Simulation summary

Q: What does ωB97X-D3(BJ) give for the gas-phase protolysis Cu(P(CH3)3)(acac) + HCOOH → Cu(P(CH3)3)(HCOO) + Hacac (Hacac: acetylacetone (enol), acac: acetylacetonate)?
A: The new H–O bond length in the second product is 1.01 Å and the Mayer bond order of the second product's new hydrogen–oxygen bond is 0.86.

Q: What does ωB97X-D3(BJ) give for the exit-channel complex of the gas-phase silylation Ti(CH3CH(CH3)O)4 + SiH4 ⟶ Ti(CH3CH(CH3)O)3(SiH3) + CH3CH(CH3)OH (spin-zero state)?
A: The distance between the H and O atoms that become bonded in the reaction is 0.97 Å and the Mayer bond order (MBO) of the H–O bond created during the reaction is 0.91.

Task: estimate the ωB97X-D3(BJ) result for the transition state of the gas-phase protolysis Rh(hfac)(CO)2 + HCl → RhCl(CO)2 + Hhfac (singlet path; Hhfac: hexafluoroacetylacetone (enol), hfac: hexafluoroacetylacetonate).
Answer: bond-forming H···O distance 1.71 Å and MBO(H···O) for the bond being formed 0.07